First-principles data

Pr2Zn17 [P6_3/mmc] / DFT (r2SCAN) / avg. Bader charge (Pr) 1.40 e / avg. Bader charge (Zn) -0.17 e
Pb4SeCl6 [Cm] / r2SCAN+rVV10 / avg. Bader charge (Pb) 1.26 e / avg. Bader charge (Se) -0.89 e / avg. Bader charge (Cl) -0.69 e
C14H20N2O2S [P-1] / r2SCAN+rVV10 / avg. Bader charge (C) 0.00 e / avg. Bader charge (H) 0.07 e / avg. Bader charge (O) -1.40 e / avg. Bader charge (N) -0.87 e / avg. Bader charge (S) 3.19 e
KMo2P3O14 [P2_1] / DFT (r2SCAN) / avg. Bader charge (K) 0.92 e / avg. Bader charge (Mo) 2.85 e / avg. Bader charge (P) 3.90 e / avg. Bader charge (O) -1.31 e
V6Ru5Pt [Immm] / DFT (r2SCAN) / avg. Bader charge (V) 1.11 e / avg. Bader charge (Ru) -1.05 e / avg. Bader charge (Pt) -1.44 e
Na3NiF6 (sodium hexafluoronickelate(III)) [P2_1/c] / r2SCAN+U / avg. Bader charge (Na) 0.91 e / avg. Bader charge (Ni) 1.89 e / avg. Bader charge (F) -0.77 e
PtAu3In2 [C2/m] / DFT (r2SCAN) / avg. Bader charge (Pt) -1.02 e / avg. Bader charge (Au) -0.23 e / avg. Bader charge (In) 0.86 e
CuIn2PSe2 [I-4m2] / r2SCAN+rVV10 / avg. Bader charge (Cu) 0.41 e / avg. Bader charge (In) 1.04 e / avg. Bader charge (P) -0.95 e / avg. Bader charge (Se) -0.76 e
NaBiMgSe3 [P21/m] / r2SCAN+rVV10 / avg. Bader charge (Na) 0.85 e / avg. Bader charge (Bi) 1.19 e / avg. Bader charge (Mg) 1.68 e / avg. Bader charge (Se) -1.24 e
Ca3Pd6PtB2 [R-3m] / DFT (r2SCAN) / avg. Bader charge (Ca) 1.39 e / avg. Bader charge (Pd) -0.55 e / avg. Bader charge (Pt) -1.12 e / avg. Bader charge (B) 0.12 e
MnOF [R-3m] / r2SCAN+U / avg. Bader charge (Mn) 1.89 e / avg. Bader charge (O) -1.11 e / avg. Bader charge (F) -0.78 e
Ba2YInS5 [Cmc21] / r2SCAN+rVV10 / avg. Bader charge (Ba) 1.49 e / avg. Bader charge (Y) 2.02 e / avg. Bader charge (In) 1.30 e / avg. Bader charge (S) -1.26 e
Li5BiO5 [C2/m] / DFT (r2SCAN) / avg. Bader charge (Li) 0.90 e / avg. Bader charge (Bi) 2.62 e / avg. Bader charge (O) -1.42 e
K7N12Cl [R-3] / DFT (r2SCAN) / avg. Bader charge (K) 0.84 e / avg. Bader charge (N) -0.42 e / avg. Bader charge (Cl) -0.85 e
RuRhInSn [Pmmm] / DFT (r2SCAN) / avg. Bader charge (Ru) -0.61 e / avg. Bader charge (Rh) -0.71 e / avg. Bader charge (In) 0.70 e / avg. Bader charge (Sn) 0.63 e
Zr2TaAl2 [P4/mbm] / DFT (r2SCAN) / avg. Bader charge (Zr) 1.16 e / avg. Bader charge (Ta) -0.34 e / avg. Bader charge (Al) -0.98 e
RaPb4Se5 [Immm] / r2SCAN+rVV10 / avg. Bader charge (Ra) 1.45 e / avg. Bader charge (Pb) 0.95 e / avg. Bader charge (Se) -1.05 e
KNaHfF6 [P-31c] / DFT (r2SCAN) / avg. Bader charge (K) 0.92 e / avg. Bader charge (Na) 0.91 e / avg. Bader charge (Hf) 2.89 e / avg. Bader charge (F) -0.79 e
KTlZn2Cl8 [C2/m] / r2SCAN+rVV10 / avg. Bader charge (K) 0.89 e / avg. Bader charge (Tl) 1.40 e / avg. Bader charge (Zn) 1.18 e / avg. Bader charge (Cl) -0.58 e
LaMn2SiC [Cmcm] / DFT (r2SCAN) / avg. Bader charge (La) 1.60 e / avg. Bader charge (Mn) 0.47 e / avg. Bader charge (Si) -1.06 e / avg. Bader charge (C) -1.49 e
ScCu2P2 [P-3m1] / DFT (r2SCAN) / avg. Bader charge (Sc) 1.67 e / avg. Bader charge (Cu) 0.29 e / avg. Bader charge (P) -1.12 e
ScPdCu [Cmcm] / DFT (r2SCAN) / avg. Bader charge (Sc) 1.61 e / avg. Bader charge (Pd) -1.32 e / avg. Bader charge (Cu) -0.28 e
CsAg2InBr6 [R3] / r2SCAN+rVV10 / avg. Bader charge (Cs) 0.85 e / avg. Bader charge (Ag) 0.53 e / avg. Bader charge (In) 1.52 e / avg. Bader charge (Br) -0.57 e
Y4BiSe2 [Cmcm] / r2SCAN+rVV10 / avg. Bader charge (Y) 1.40 e / avg. Bader charge (Bi) -1.98 e / avg. Bader charge (Se) -1.80 e